Relaxed structures from a DFT study of these cases:
- MoCl5 adsorbed on Mo(110), with half a layer of O in threefold hollows (2×1)
- the reaction MoCl5 → MoCl4* + Cl* on Mo(110), with half a layer of O in threefold hollows (2×1)

They can include metastable forms and reference structures, such as a clean host or a free molecule. Learned potentials proposed many of the starting structures, and made any amorphous part.

A slab (Cl5Mo65O8, net moment 2 μB), relaxed in r2SCAN+rVV10 with the first 32 atoms held:
78
Lattice="10.8912 0 0 -3.6304 10.2683 0 0 0 27.5" pbc="T T F"
Mo 0.908 1.284 6
Mo 3.63 1.284 6
Mo 6.353 1.284 6
Mo 9.076 1.284 6
Mo 0 3.851 6
Mo 2.723 3.851 6
Mo 5.446 3.851 6
Mo 8.168 3.851 6
Mo -0.908 6.418 6
Mo 1.815 6.418 6
Mo 4.538 6.418 6
Mo 7.261 6.418 6
Mo -1.815 8.985 6
Mo 0.908 8.985 6
Mo 3.63 8.985 6
Mo 6.353 8.985 6
Mo 0 0 8.223
Mo 2.723 0 8.223
Mo 5.446 0 8.223
Mo 8.168 0 8.223
Mo -0.908 2.567 8.223
Mo 1.815 2.567 8.223
Mo 4.538 2.567 8.223
Mo 7.261 2.567 8.223
Mo -1.815 5.134 8.223
Mo 0.908 5.134 8.223
Mo 3.63 5.134 8.223
Mo 6.353 5.134 8.223
Mo -2.723 7.701 8.223
Mo 0 7.701 8.223
Mo 2.723 7.701 8.223
Mo 5.446 7.701 8.223
Mo 3.616 1.306 10.446
Mo 9.051 1.292 10.416
Mo 8.153 3.86 10.411
Mo 1.803 6.423 10.447
Mo 7.249 6.438 10.415
Mo 0.891 8.997 10.425
Mo 6.331 9.002 10.418
Mo 0.904 1.288 10.476
Mo 6.335 1.301 10.494
Mo -0.005 3.843 10.469
Mo 2.709 3.861 10.462
Mo 5.435 3.871 10.492
Mo -0.903 6.419 10.477
Mo 4.533 6.43 10.484
Mo -1.817 8.994 10.476
Mo 3.617 8.993 10.485
Mo 5.342 0.06 12.637
Mo 10.77 0.07 12.61
Mo 9.868 2.658 12.609
Mo 8.98 5.207 12.608
Mo 2.608 7.8 12.64
Mo 8.058 7.783 12.612
Mo 1.816 2.54 12.717
Mo 7.283 2.533 12.686
Mo 4.433 2.64 12.717
Mo 0.919 5.123 12.728
Mo 6.397 5.102 12.667
Mo 3.564 5.191 12.675
Mo 0.001 7.681 12.683
Mo 5.469 7.675 12.676
Mo -0.9 10.231 12.684
Mo 4.554 10.24 12.692
O 1.265 0.867 13.79
O 6.738 0.909 13.811
O 0.365 3.443 13.82
O 5.937 3.512 13.832
O -0.554 6.067 13.798
O 5.055 6.063 13.808
O -1.425 8.616 13.798
O 4.053 8.623 13.807
Cl 2.34 5.719 14.822
Cl 3.374 2.471 15.143
Mo 3.151 4.131 16.797
Cl 4.711 5.703 17.096
Cl 1.114 4.579 17.606
Cl 3.832 2.687 18.405

A slab (Cl5Mo65O8, net moment 2.4 μB), relaxed in r2SCAN+rVV10 with the first 32 atoms held:
78
Lattice="10.8912 0 0 -3.6304 10.2683 0 0 0 27.5" pbc="T T F"
Mo 0.908 1.284 6
Mo 3.63 1.284 6
Mo 6.353 1.284 6
Mo 9.076 1.284 6
Mo 0 3.851 6
Mo 2.723 3.851 6
Mo 5.446 3.851 6
Mo 8.168 3.851 6
Mo -0.908 6.418 6
Mo 1.815 6.418 6
Mo 4.538 6.418 6
Mo 7.261 6.418 6
Mo -1.815 8.985 6
Mo 0.908 8.985 6
Mo 3.63 8.985 6
Mo 6.353 8.985 6
Mo 0 0 8.223
Mo 2.723 0 8.223
Mo 5.446 0 8.223
Mo 8.168 0 8.223
Mo -0.908 2.567 8.223
Mo 1.815 2.567 8.223
Mo 4.538 2.567 8.223
Mo 7.261 2.567 8.223
Mo -1.815 5.134 8.223
Mo 0.908 5.134 8.223
Mo 3.63 5.134 8.223
Mo 6.353 5.134 8.223
Mo -2.723 7.701 8.223
Mo 0 7.701 8.223
Mo 2.723 7.701 8.223
Mo 5.446 7.701 8.223
Mo 3.616 1.288 10.418
Mo 9.06 1.3 10.436
Mo 2.715 3.867 10.426
Mo 8.157 3.868 10.428
Mo 1.817 6.436 10.444
Mo 7.254 6.423 10.407
Mo 0.898 9.005 10.444
Mo 6.34 9.006 10.418
Mo 0.885 1.301 10.489
Mo 6.349 1.299 10.472
Mo -0.02 3.859 10.491
Mo 5.424 3.873 10.475
Mo -0.917 6.418 10.453
Mo 4.532 6.432 10.492
Mo -1.816 8.987 10.473
Mo 3.614 9.001 10.501
Mo 10.76 0.092 12.628
Mo 7.227 2.51 12.646
Mo 4.397 2.61 12.615
Mo 0.911 5.141 12.587
Mo 8.9 5.199 12.65
Mo 8.083 7.747 12.603
Mo 5.286 0.072 12.687
Mo 1.84 2.539 12.664
Mo 9.841 2.611 12.706
Mo 6.341 5.094 12.657
Mo 0.004 7.706 12.712
Mo 5.497 7.667 12.659
Mo 2.679 7.754 12.67
Mo 4.544 10.241 12.683
Mo -0.945 10.253 12.67
Mo 3.501 5.197 12.77
O 1.288 0.933 13.797
O 6.781 0.926 13.816
O 0.494 3.503 13.848
O 5.795 3.46 13.773
O 5.051 6.08 13.831
O -1.475 8.63 13.79
O 4.161 8.613 13.809
O -0.414 5.992 13.883
Cl 1.413 8.663 14.622
Cl 8.785 3.781 14.901
Cl 2.549 5.396 15.181
Mo 0.22 4.733 15.51
Cl 0.723 3.014 16.917
Cl -0.403 6.357 16.987

A slab (Cl5Mo65O8, net moment 2.2 μB), relaxed in r2SCAN+rVV10 with the first 32 atoms held:
78
Lattice="10.8912 0 0 -3.6304 10.2683 0 0 0 27.5" pbc="T T F"
Mo 0.908 1.284 6
Mo 3.63 1.284 6
Mo 6.353 1.284 6
Mo 9.076 1.284 6
Mo 0 3.851 6
Mo 2.723 3.851 6
Mo 5.446 3.851 6
Mo 8.168 3.851 6
Mo -0.908 6.418 6
Mo 1.815 6.418 6
Mo 4.538 6.418 6
Mo 7.261 6.418 6
Mo -1.815 8.985 6
Mo 0.908 8.985 6
Mo 3.63 8.985 6
Mo 6.353 8.985 6
Mo 0 0 8.223
Mo 2.723 0 8.223
Mo 5.446 0 8.223
Mo 8.168 0 8.223
Mo -0.908 2.567 8.223
Mo 1.815 2.567 8.223
Mo 4.538 2.567 8.223
Mo 7.261 2.567 8.223
Mo -1.815 5.134 8.223
Mo 0.908 5.134 8.223
Mo 3.63 5.134 8.223
Mo 6.353 5.134 8.223
Mo -2.723 7.701 8.223
Mo 0 7.701 8.223
Mo 2.723 7.701 8.223
Mo 5.446 7.701 8.223
Mo 3.622 1.285 10.442
Mo 9.066 1.292 10.417
Mo 2.713 3.863 10.431
Mo 8.169 3.874 10.431
Mo 1.804 6.437 10.426
Mo 7.24 6.43 10.424
Mo 0.895 9.01 10.44
Mo 6.336 8.997 10.416
Mo 0.892 1.277 10.456
Mo 6.341 1.292 10.468
Mo -0.009 3.864 10.484
Mo 5.431 3.869 10.487
Mo -0.912 6.439 10.477
Mo 4.528 6.438 10.474
Mo -1.822 8.989 10.48
Mo 3.615 9.007 10.492
Mo 10.769 0.115 12.612
Mo 4.475 2.614 12.639
Mo 7.298 2.585 12.62
Mo 0.874 5.14 12.644
Mo 2.612 7.749 12.633
Mo 8.054 7.732 12.633
Mo 5.301 0.049 12.72
Mo 1.822 2.559 12.673
Mo 9.933 2.59 12.671
Mo 6.299 5.112 12.665
Mo 3.472 5.222 12.682
Mo 8.901 5.235 12.683
Mo -0.002 7.672 12.675
Mo 5.455 7.663 12.69
Mo -0.917 10.233 12.708
Mo 4.564 10.233 12.677
O 1.294 0.892 13.815
O 0.454 3.516 13.771
O -0.476 6.081 13.812
O 4.969 6.08 13.832
O -1.473 8.579 13.799
O 4.014 8.613 13.791
O 6.856 0.941 13.856
O 5.936 3.402 13.903
Cl 3.188 3.494 14.594
Cl 8.724 3.478 14.659
Cl 4.373 0.099 15.143
Mo 5.901 1.959 15.44
Cl 7.213 0.725 16.846
Cl 5.428 3.538 17.025

A slab (Cl5Mo65O8, net moment 2.4 μB), relaxed in r2SCAN+rVV10 with the first 32 atoms held:
78
Lattice="10.8912 0 0 -3.6304 10.2683 0 0 0 27.5" pbc="T T F"
Mo 0.908 1.284 6
Mo 3.63 1.284 6
Mo 6.353 1.284 6
Mo 9.076 1.284 6
Mo 0 3.851 6
Mo 2.723 3.851 6
Mo 5.446 3.851 6
Mo 8.168 3.851 6
Mo -0.908 6.418 6
Mo 1.815 6.418 6
Mo 4.538 6.418 6
Mo 7.261 6.418 6
Mo -1.815 8.985 6
Mo 0.908 8.985 6
Mo 3.63 8.985 6
Mo 6.353 8.985 6
Mo 0 0 8.223
Mo 2.723 0 8.223
Mo 5.446 0 8.223
Mo 8.168 0 8.223
Mo -0.908 2.567 8.223
Mo 1.815 2.567 8.223
Mo 4.538 2.567 8.223
Mo 7.261 2.567 8.223
Mo -1.815 5.134 8.223
Mo 0.908 5.134 8.223
Mo 3.63 5.134 8.223
Mo 6.353 5.134 8.223
Mo -2.723 7.701 8.223
Mo 0 7.701 8.223
Mo 2.723 7.701 8.223
Mo 5.446 7.701 8.223
Mo 3.629 1.295 10.423
Mo 9.051 1.296 10.434
Mo 2.717 3.861 10.424
Mo 1.8 6.437 10.42
Mo 7.267 6.436 10.42
Mo 0.887 9 10.422
Mo 6.349 9.011 10.42
Mo 0.903 1.293 10.477
Mo 6.326 1.289 10.478
Mo -0.028 3.877 10.488
Mo 5.436 3.854 10.487
Mo 8.166 3.857 10.458
Mo -0.921 6.429 10.507
Mo 4.528 6.441 10.457
Mo -1.814 8.995 10.48
Mo 3.62 8.994 10.477
Mo 5.34 0.107 12.62
Mo 10.782 0.087 12.632
Mo 1.834 2.515 12.63
Mo 6.328 5.142 12.568
Mo 3.429 5.186 12.648
Mo 5.452 7.713 12.641
Mo 2.61 7.759 12.627
Mo 4.436 2.621 12.71
Mo 7.283 2.585 12.724
Mo 9.916 2.555 12.668
Mo 0.888 5.096 12.652
Mo 0.023 7.664 12.684
Mo 8.047 7.748 12.658
Mo -0.884 10.222 12.685
Mo 4.531 10.241 12.683
Mo 8.931 5.218 12.79
O 1.316 0.888 13.794
O 6.749 0.891 13.817
O 0.509 3.46 13.775
O 4.967 6.076 13.805
O -1.396 8.623 13.804
O 4.025 8.61 13.786
O 5.909 3.565 13.874
O -0.391 6.07 13.855
Cl 8.751 3.158 14.69
Cl 3.371 3.85 14.94
Cl 7.742 6.235 15.015
Mo 5.601 4.983 15.47
Cl 4.795 6.593 16.868
Cl 6.319 3.46 17.015

A slab (Cl5Mo65O8, net moment 2.4 μB), relaxed in r2SCAN+rVV10 with the first 32 atoms held:
78
Lattice="10.8912 0 0 -3.6304 10.2683 0 0 0 27.5" pbc="T T F"
Mo 0.908 1.284 6
Mo 3.63 1.284 6
Mo 6.353 1.284 6
Mo 9.076 1.284 6
Mo 0 3.851 6
Mo 2.723 3.851 6
Mo 5.446 3.851 6
Mo 8.168 3.851 6
Mo -0.908 6.418 6
Mo 1.815 6.418 6
Mo 4.538 6.418 6
Mo 7.261 6.418 6
Mo -1.815 8.985 6
Mo 0.908 8.985 6
Mo 3.63 8.985 6
Mo 6.353 8.985 6
Mo 0 0 8.223
Mo 2.723 0 8.223
Mo 5.446 0 8.223
Mo 8.168 0 8.223
Mo -0.908 2.567 8.223
Mo 1.815 2.567 8.223
Mo 4.538 2.567 8.223
Mo 7.261 2.567 8.223
Mo -1.815 5.134 8.223
Mo 0.908 5.134 8.223
Mo 3.63 5.134 8.223
Mo 6.353 5.134 8.223
Mo -2.723 7.701 8.223
Mo 0 7.701 8.223
Mo 2.723 7.701 8.223
Mo 5.446 7.701 8.223
Mo 3.629 1.295 10.422
Mo 9.051 1.296 10.434
Mo 2.717 3.861 10.424
Mo 1.8 6.437 10.421
Mo 7.267 6.436 10.42
Mo 0.887 9 10.421
Mo 6.348 9.011 10.42
Mo 0.903 1.293 10.477
Mo 6.326 1.289 10.478
Mo -0.028 3.876 10.489
Mo 5.436 3.853 10.486
Mo 8.166 3.857 10.458
Mo -0.922 6.428 10.507
Mo 4.528 6.441 10.457
Mo -1.814 8.995 10.479
Mo 3.62 8.994 10.477
Mo 5.341 0.105 12.62
Mo 10.783 0.086 12.632
Mo 1.835 2.514 12.63
Mo 6.326 5.14 12.568
Mo 3.43 5.183 12.65
Mo 5.452 7.712 12.64
Mo 2.609 7.761 12.626
Mo 4.436 2.624 12.705
Mo 7.282 2.584 12.725
Mo 9.915 2.554 12.668
Mo 0.89 5.095 12.652
Mo 0.023 7.664 12.684
Mo 8.047 7.748 12.658
Mo -0.883 10.221 12.685
Mo 4.531 10.241 12.684
Mo 8.931 5.218 12.79
O 1.316 0.888 13.794
O 6.748 0.89 13.817
O 0.51 3.459 13.775
O 4.966 6.078 13.806
O -1.395 8.624 13.804
O 4.026 8.61 13.786
O 5.906 3.564 13.874
O -0.388 6.069 13.854
Cl 8.75 3.158 14.689
Cl 3.368 3.871 14.949
Cl 7.748 6.238 15.008
Mo 5.603 4.988 15.47
Cl 4.822 6.607 16.871
Cl 6.31 3.455 17.01

A slab (Cl5Mo65O8, net moment 2.3 μB), relaxed in r2SCAN+rVV10 with the first 32 atoms held:
78
Lattice="10.8912 0 0 -3.6304 10.2683 0 0 0 27.5" pbc="T T F"
Mo 0.908 1.284 6
Mo 3.63 1.284 6
Mo 6.353 1.284 6
Mo 9.076 1.284 6
Mo 0 3.851 6
Mo 2.723 3.851 6
Mo 5.446 3.851 6
Mo 8.168 3.851 6
Mo -0.908 6.418 6
Mo 1.815 6.418 6
Mo 4.538 6.418 6
Mo 7.261 6.418 6
Mo -1.815 8.985 6
Mo 0.908 8.985 6
Mo 3.63 8.985 6
Mo 6.353 8.985 6
Mo 0 0 8.223
Mo 2.723 0 8.223
Mo 5.446 0 8.223
Mo 8.168 0 8.223
Mo -0.908 2.567 8.223
Mo 1.815 2.567 8.223
Mo 4.538 2.567 8.223
Mo 7.261 2.567 8.223
Mo -1.815 5.134 8.223
Mo 0.908 5.134 8.223
Mo 3.63 5.134 8.223
Mo 6.353 5.134 8.223
Mo -2.723 7.701 8.223
Mo 0 7.701 8.223
Mo 2.723 7.701 8.223
Mo 5.446 7.701 8.223
Mo 3.613 1.307 10.445
Mo 9.06 1.303 10.397
Mo 8.143 3.865 10.418
Mo 1.81 6.434 10.439
Mo 7.248 6.436 10.424
Mo 0.909 8.993 10.435
Mo 6.359 8.995 10.415
Mo 0.895 1.278 10.455
Mo 6.335 1.299 10.484
Mo 0.001 3.855 10.471
Mo 2.71 3.852 10.454
Mo 5.419 3.871 10.513
Mo -0.932 6.441 10.48
Mo 4.518 6.436 10.487
Mo -1.813 8.994 10.488
Mo 3.632 8.995 10.471
Mo 5.36 0.068 12.622
Mo 10.804 0.128 12.581
Mo 9.872 2.626 12.609
Mo 8.91 5.226 12.607
Mo 5.468 7.695 12.589
Mo 4.568 10.253 12.644
Mo 7.293 2.534 12.674
Mo 1.806 2.555 12.72
Mo 4.474 2.577 12.711
Mo 0.852 5.101 12.655
Mo 3.441 5.143 12.686
Mo 6.348 5.106 12.683
Mo -0.005 7.674 12.67
Mo 2.549 7.691 12.734
Mo -0.892 10.243 12.681
Mo 8.04 7.739 12.761
O 1.316 0.878 13.815
O 6.792 0.9 13.791
O 0.311 3.487 13.79
O 5.963 3.488 13.821
O -0.552 6.044 13.783
O -1.32 8.648 13.826
O 4.951 6.106 13.867
O 4.156 8.633 13.855
Cl 3.221 3.413 14.659
Cl 7.048 8.038 15.109
Cl 2.265 6.942 15.18
Mo 4.674 7.426 15.511
Cl 4.332 9.17 16.932
Cl 5.127 5.728 16.958

A slab (Cl5Mo65O8, net moment 2.2 μB), relaxed in r2SCAN+rVV10 with the first 32 atoms held:
78
Lattice="10.8912 0 0 -3.6304 10.2683 0 0 0 27.5" pbc="T T F"
Mo 0.908 1.284 6
Mo 3.63 1.284 6
Mo 6.353 1.284 6
Mo 9.076 1.284 6
Mo 0 3.851 6
Mo 2.723 3.851 6
Mo 5.446 3.851 6
Mo 8.168 3.851 6
Mo -0.908 6.418 6
Mo 1.815 6.418 6
Mo 4.538 6.418 6
Mo 7.261 6.418 6
Mo -1.815 8.985 6
Mo 0.908 8.985 6
Mo 3.63 8.985 6
Mo 6.353 8.985 6
Mo 0 0 8.223
Mo 2.723 0 8.223
Mo 5.446 0 8.223
Mo 8.168 0 8.223
Mo -0.908 2.567 8.223
Mo 1.815 2.567 8.223
Mo 4.538 2.567 8.223
Mo 7.261 2.567 8.223
Mo -1.815 5.134 8.223
Mo 0.908 5.134 8.223
Mo 3.63 5.134 8.223
Mo 6.353 5.134 8.223
Mo -2.723 7.701 8.223
Mo 0 7.701 8.223
Mo 2.723 7.701 8.223
Mo 5.446 7.701 8.223
Mo 9.062 1.286 10.401
Mo 8.161 3.875 10.425
Mo 1.807 6.429 10.446
Mo 7.26 6.424 10.431
Mo 0.894 9.001 10.431
Mo 6.331 9.005 10.421
Mo 0.897 1.293 10.484
Mo 3.617 1.309 10.458
Mo 6.336 1.303 10.48
Mo 2.714 3.846 10.452
Mo -0.023 3.864 10.465
Mo 5.45 3.858 10.473
Mo -0.911 6.425 10.485
Mo 4.521 6.432 10.488
Mo -1.828 9.002 10.478
Mo 3.612 9.001 10.463
Mo 5.32 0.021 12.619
Mo 10.769 0.09 12.643
Mo 7.314 2.5 12.617
Mo 9.862 2.655 12.595
Mo 6.378 5.142 12.625
Mo 3.574 5.167 12.609
Mo -0.059 7.725 12.636
Mo 5.432 7.681 12.638
Mo 8.038 7.784 12.612
Mo 1.787 2.533 12.698
Mo 0.912 5.13 12.722
Mo 2.58 7.764 12.69
Mo -0.921 10.248 12.692
Mo 4.549 10.225 12.667
Mo 4.368 2.63 12.777
Mo 8.976 5.199 12.762
O 1.264 0.908 13.82
O 6.742 0.896 13.75
O 0.393 3.475 13.814
O 6.051 3.49 13.841
O -0.446 6.139 13.827
O 2.288 6.093 13.834
O -1.46 8.63 13.802
O 4.068 8.643 13.799
Cl 5.106 6.008 14.605
Cl 3.946 2.543 15.318
Cl 8.245 4.9 15.337
Mo 6.165 3.703 15.808
Cl 7.161 1.891 16.667
Cl 5.421 4.815 17.638

A slab (Cl5Mo65O8, net moment 2.1 μB), relaxed in r2SCAN+rVV10 with the first 32 atoms held:
78
Lattice="10.8912 0 0 -3.6304 10.2683 0 0 0 27.5" pbc="T T F"
Mo 0.908 1.284 6
Mo 3.63 1.284 6
Mo 6.353 1.284 6
Mo 9.076 1.284 6
Mo 0 3.851 6
Mo 2.723 3.851 6
Mo 5.446 3.851 6
Mo 8.168 3.851 6
Mo -0.908 6.418 6
Mo 1.815 6.418 6
Mo 4.538 6.418 6
Mo 7.261 6.418 6
Mo -1.815 8.985 6
Mo 0.908 8.985 6
Mo 3.63 8.985 6
Mo 6.353 8.985 6
Mo 0 0 8.223
Mo 2.723 0 8.223
Mo 5.446 0 8.223
Mo 8.168 0 8.223
Mo -0.908 2.567 8.223
Mo 1.815 2.567 8.223
Mo 4.538 2.567 8.223
Mo 7.261 2.567 8.223
Mo -1.815 5.134 8.223
Mo 0.908 5.134 8.223
Mo 3.63 5.134 8.223
Mo 6.353 5.134 8.223
Mo -2.723 7.701 8.223
Mo 0 7.701 8.223
Mo 2.723 7.701 8.223
Mo 5.446 7.701 8.223
Mo 9.054 1.293 10.414
Mo 8.155 3.859 10.414
Mo 1.801 6.425 10.437
Mo 7.247 6.44 10.417
Mo 0.89 9.001 10.424
Mo 6.327 8.997 10.415
Mo 0.897 1.284 10.469
Mo 3.609 1.308 10.452
Mo 6.332 1.306 10.491
Mo 0.004 3.845 10.478
Mo 2.715 3.854 10.474
Mo 5.436 3.873 10.495
Mo -0.906 6.423 10.476
Mo 4.531 6.428 10.483
Mo -1.818 8.994 10.476
Mo 3.618 8.993 10.48
Mo 5.339 0.081 12.635
Mo 10.77 0.078 12.601
Mo 9.877 2.653 12.613
Mo 8.972 5.212 12.607
Mo 2.614 7.797 12.624
Mo 8.06 7.782 12.616
Mo 7.289 2.537 12.682
Mo 4.454 2.603 12.737
Mo 0.911 5.119 12.708
Mo 6.394 5.1 12.67
Mo 3.548 5.223 12.668
Mo 0.01 7.683 12.682
Mo 5.471 7.675 12.68
Mo -0.911 10.228 12.684
Mo 4.552 10.237 12.688
Mo 1.835 2.55 12.755
O 1.253 0.845 13.797
O 6.752 0.913 13.811
O 0.353 3.47 13.819
O 5.95 3.511 13.829
O -0.541 6.067 13.793
O 5.049 6.062 13.818
O -1.422 8.609 13.799
O 4.044 8.618 13.805
Cl 2.326 5.834 14.937
Cl 3.279 2.628 14.962
Mo 3.181 4.545 16.751
Cl 5.377 4.214 16.997
Cl 1.861 3.105 17.842
Cl 2.938 6.326 18.133

A slab (Mo64O8), relaxed in r2SCAN+rVV10 with the first 32 atoms held:
72
Lattice="10.8912 0 0 -3.6304 10.2683 0 0 0 27.5" pbc="T T F"
Mo 0.908 1.284 6
Mo 3.63 1.284 6
Mo 6.353 1.284 6
Mo 9.076 1.284 6
Mo 0 3.851 6
Mo 2.723 3.851 6
Mo 5.446 3.851 6
Mo 8.168 3.851 6
Mo -0.908 6.418 6
Mo 1.815 6.418 6
Mo 4.538 6.418 6
Mo 7.261 6.418 6
Mo -1.815 8.985 6
Mo 0.908 8.985 6
Mo 3.63 8.985 6
Mo 6.353 8.985 6
Mo 0 0 8.223
Mo 2.723 0 8.223
Mo 5.446 0 8.223
Mo 8.168 0 8.223
Mo -0.908 2.567 8.223
Mo 1.815 2.567 8.223
Mo 4.538 2.567 8.223
Mo 7.261 2.567 8.223
Mo -1.815 5.134 8.223
Mo 0.908 5.134 8.223
Mo 3.63 5.134 8.223
Mo 6.353 5.134 8.223
Mo -2.723 7.701 8.223
Mo 0 7.701 8.223
Mo 2.723 7.701 8.223
Mo 5.446 7.701 8.223
Mo 3.614 1.294 10.434
Mo 9.044 1.303 10.434
Mo 2.703 3.854 10.443
Mo 8.144 3.874 10.435
Mo 7.25 6.434 10.41
Mo 0.898 8.992 10.443
Mo 0.895 1.289 10.485
Mo 6.346 1.294 10.489
Mo 5.454 3.848 10.457
Mo -0.019 3.858 10.471
Mo -0.914 6.422 10.483
Mo 1.804 6.428 10.453
Mo 4.52 6.431 10.479
Mo -1.822 8.998 10.485
Mo 3.605 9.011 10.467
Mo 6.33 8.998 10.452
Mo 5.339 0.035 12.637
Mo 10.785 0.12 12.64
Mo 4.437 2.649 12.636
Mo 9.868 2.667 12.619
Mo 3.589 5.128 12.568
Mo 8.969 5.25 12.622
Mo 5.464 7.679 12.589
Mo 8.049 7.78 12.646
Mo 1.819 2.534 12.694
Mo 7.275 2.561 12.707
Mo 0.925 5.122 12.733
Mo 6.343 5.157 12.662
Mo -0.043 7.72 12.663
Mo 2.639 7.738 12.711
Mo -0.9 10.252 12.7
Mo 4.546 10.267 12.69
O 1.303 0.92 13.83
O 6.724 0.926 13.807
O 0.399 3.47 13.815
O 5.795 3.595 13.809
O -0.517 6.078 13.807
O 2.382 6.057 13.85
O -1.443 8.639 13.822
O 4.147 8.604 13.806

A slab (Cl5Mo65O8, net moment 2.3 μB), relaxed in r2SCAN+rVV10 with the first 32 atoms held:
78
Lattice="10.8912 0 0 -3.6304 10.2683 0 0 0 27.5" pbc="T T F"
Mo 0.908 1.284 6
Mo 3.63 1.284 6
Mo 6.353 1.284 6
Mo 9.076 1.284 6
Mo 0 3.851 6
Mo 2.723 3.851 6
Mo 5.446 3.851 6
Mo 8.168 3.851 6
Mo -0.908 6.418 6
Mo 1.815 6.418 6
Mo 4.538 6.418 6
Mo 7.261 6.418 6
Mo -1.815 8.985 6
Mo 0.908 8.985 6
Mo 3.63 8.985 6
Mo 6.353 8.985 6
Mo 0 0 8.223
Mo 2.723 0 8.223
Mo 5.446 0 8.223
Mo 8.168 0 8.223
Mo -0.908 2.567 8.223
Mo 1.815 2.567 8.223
Mo 4.538 2.567 8.223
Mo 7.261 2.567 8.223
Mo -1.815 5.134 8.223
Mo 0.908 5.134 8.223
Mo 3.63 5.134 8.223
Mo 6.353 5.134 8.223
Mo -2.723 7.701 8.223
Mo 0 7.701 8.223
Mo 2.723 7.701 8.223
Mo 5.446 7.701 8.223
Mo 3.636 1.294 10.415
Mo 9.078 1.291 10.435
Mo 2.706 3.87 10.397
Mo 8.151 3.874 10.445
Mo 1.789 6.432 10.418
Mo 0.895 9.004 10.424
Mo 6.348 9.001 10.439
Mo 0.909 1.294 10.471
Mo 6.356 1.293 10.488
Mo 5.432 3.845 10.455
Mo -0.019 3.866 10.484
Mo -0.934 6.438 10.513
Mo 4.539 6.422 10.471
Mo 7.248 6.419 10.453
Mo -1.835 9.003 10.487
Mo 3.606 9.008 10.48
Mo 1.845 2.551 12.644
Mo 9.898 2.635 12.622
Mo 4.451 2.695 12.582
Mo 3.518 5.193 12.609
Mo 2.557 7.794 12.607
Mo -0.885 10.263 12.589
Mo 7.276 2.542 12.681
Mo 0.94 5.101 12.674
Mo 6.344 5.122 12.72
Mo 9.012 5.144 12.711
Mo -0.005 7.673 12.683
Mo 5.39 7.668 12.655
Mo 7.979 7.71 12.685
Mo 4.533 10.241 12.67
Mo 7.087 10.256 12.735
Mo 5.317 0.037 12.761
O 6.848 0.947 13.826
O 5.854 3.445 13.815
O 0.439 3.468 13.791
O -0.391 6.055 13.821
O 4.848 6.054 13.79
O 3.986 8.611 13.783
O 1.433 0.932 13.855
O -1.402 8.673 13.867
Cl 7.759 5.981 14.659
Cl 4.326 0.335 15.109
Cl 6.802 9.511 15.182
Mo -1.681 9.993 15.51
Cl 1.608 1.468 16.933
Cl -1.224 8.294 16.955
